When diffusion of the interstitial O along the coincidence interface of C54 TiSi2(001) with Si-terminated 3C-SiC(111) (matched at 3:7 surface cells, rotated by 10.7°, SiC strained by 1.6% and 1%, with a the shortest axis and c the longest) is calculated with PBEsol (remark: the same calculation in r2SCAN missed its lab check; an idealized interface), the migration energy along [110] is 1.61 eV, the migration energy barrier for the in-plane direction perpendicular to [110] is 1.61 eV, the lowest-direction migration energy relative to bulk is 1.25 eV and the migration barrier in the easiest direction minus the bulk's, plus the segregation energy is -0.95 eV.